Sr6S5Te in C2/m; PBEsol; bulk modulus B0 49 GPa
LaAgZnIn in F-43m; PBEsol; bulk modulus B0 72 GPa
HfMoGa in I4mm; PBEsol; bulk modulus B0 165 GPa
AlPS4 in I-4; PBEsol; bulk modulus B0 24 GPa
BaSrGe in F-43m; LDA; bulk modulus B0 26 GPa
FePtSi2 in P4/mmm; PBEsol; bulk modulus B0 209 GPa
Ni2Cu3Al3 in P-62m; PBEsol; bulk modulus B0 152 GPa
Y2ScRh3Ni3In3 in Imm2; PBEsol; bulk modulus B0 133 GPa
hcp Os; r2SCAN; bulk modulus B0 437 GPa; vs measured: bulk modulus = 405.2 GPa (300 K)
CoPdNi4 in P3m1; EAM (force field); bulk modulus B0 166 GPa
InAlPAs in Pmm2; PBEsol; bulk modulus B0 70 GPa
BaSr3Pd in Pm-3m; r2SCAN; bulk modulus B0 19 GPa